Calculated properties

Q: What does r²SCAN give for tetragonal CaLa2YIr (#123)?
A: The average volume per atom is 36 Å³ per atom.

Q: What does HSE06 give for monoclinic CrTi6S12 (#12)?
A: The calculated energy gap is 0.0 eV.

Task: estimate the r²SCAN result for tetragonal Ba2LaPt (#129).
Answer: D(EF) 0.55 per eV per atom

Q: What does r²SCAN give for cubic Ca12Cu6Al (#204)?
A: The ε′(633 nm) is -8.5 and the optical dielectric constant (imaginary part, 633 nm) is 12.